DFT results

LAK on r²SCAN geometries run on amorphous In-Ga-Zn-O (In:Ga:Zn = 2:1:1), O atom (bonded to 1 In and 2 Ga; 3.88 Å from the defect) at interstitial H (charge -1; as H on metal; nearest metals In at 1.8 Å, In at 1.9 Å, Ga at 2.8 Å, In at 3.4 Å and Ga at 3.5 Å) (remark: such values missed their lab check; a learned potential made the glass; usually not the lowest form at this charge) finished: C_Q (e²qQ/h) of ¹⁷O = 4.17 MHz
PBE0-D3(BJ)/SMD//B3LYP-D4 with no outer waters run on aqueous conversion of [Zn(NO3)(H2O)5]⁺ (octahedral, singlet, ligand bound by 1 O) to [Zn(NO3)(H2O)4]⁺ (octahedral, singlet, ligand bound by 2 O), balanced by liquid water; ligand, in any protonation state: nitrate (remark: not checked against measurements) finished: standard Gibbs free energy change at 25 °C = -4.0 kJ/mol
r2SCAN run on Nb [Im3̄m], Oᵢ diffusion, at the highest saddle for diffusion in three dimensions, O next to 4 Nb finished: net Bader charge of oxygen = -1.32 e, QTAIM atomic basin volume of O = 9.3 Å3
ωB97M-V/SMD//B3LYP-D4 with 12 explicit outer waters run on [MoO₂(C₃H₂O₄)(OH)(H₂O)]⁻(aq), octahedral, singlet, ligand bound by 2 carboxyl O; ligand, in any protonation state: malonate finished: total intrinsic atomic orbital (IAO) charge on the outer waters = -0.11 e
r2SCAN run on diamond cubic Si, substitutional boron dopant, charge -1, Td symmetry, local vibrational mode: the only one, 3-fold degenerate finished: Δω_harm (¹¹B→¹⁰B at defect B) = 23.9 1/cm
PBEsol on r²SCAN geometries run on amorphous Al₂SiO₅ with one added Cu atom, charge 0, mean over cells' lowest sites (remark: not checked against measurements; a learned potential made the glass) finished: insertion energy relative to bulk Cu = 2.75 eV, solution energy relative to a free copper atom = -1.32 eV
optB88-vdW//rev-vdW-DF2 run on reaction CH4* → CH3* + H* on Al-terminated θ-CuAl2(001) precovered with 8.2 CH3 per nm², 1.46 nm² cell (remark: not checked against measurements; the surface itself rearranges; the layer rearranges into a higher form than its reference, and a lower one may exist) finished: reaction energy at infinite separation of the adsorbed species = 1.07 eV
r²SCAN+rVV10 run on Al(110) slab, initially bare, with Cl surface coverage of 13.3 atoms per square nanometre, removal of one surface atom as AlCl3(g), 0.90 nm² cell (remark: not checked against measurements; a rebuilt layer, which a real surface needn't reach; an upper bound) finished: removal energy of the most easily removed site found, with surface species providing any ligands = 0.91 eV
r²SCAN+rVV10 run on hydrogenated amorphous silicon carbon nitride (SiCN:H) with 21 at.% H (model composition Si₄₆N₃₂C₂₆H₂₈), one Ar atom, at one cell's lowest site, centred 2.54 Å from the nearest atom of the undisturbed glass, closest contact Ar to H 2.57 Å, at rest (remark: the glass is a bond-switching model) finished: ω_harm of the guest (highest mode, fixed host) = 80 1/cm, harmonic wavenumber ν̃ of the 2nd highest guest mode in a rigid glass matrix = 60 1/cm, harmonic vibrational frequency of the guest's 3rd highest mode with the glass atoms frozen = 30 1/cm
HSE06 ΔSCF on r²SCAN geometries run on β-Si₃N₄ [P6₃/m], complex of carbon substituting for nitrogen and germanium substituting for silicon, charge -1, on the N site with 3 Si at 1.73 to 1.74 Å, atom: Si with 1 C at 1.73 Å and 3 N at 1.75 to 1.76 Å, 1.7 Å from the defect (remark: such values missed their lab check; the frozen core may make Si's shifts 10 to 20% too large) finished: Si 2p core-level shift relative to the perfect crystal = -1.54 eV
RPBE-D3//r²SCAN+rVV10 run on SiH2 adsorbed on bare anatase TiO2(101), coverage 0.86 per nm², intact (remark: not checked against measurements; the gap nearly closes, so it's sensitive to the cell and method) finished: adsorption energy, defined as E(adsorbate/surface) − E(surface) − E(free adsorbate) = -3.56 eV
transition-state theory on optB88-vdW//r²SCAN+rVV10 run on Ru(0001) (clean surface), reaction [C5H9O2]* + Ru(tmm)(CO)3 → [C5H9O2]Ru(tmm)(CO)2* + CO (Ru(tmm)(CO)3 = tricarbonyl(trimethylenemethane)ruthenium) at a full inhibitor layer of pivalic acid (bound by tBuCOOH → C5H9O2* + ½ H2; 3.8 per nm²), 1.57 nm² cell, gas at 10 Pa (remark: not checked against measurements; from a constrained structure, not a true saddle; with estimated vibrations) finished: log10(k/s⁻¹) from the adsorbed state at 250 °C = -21.5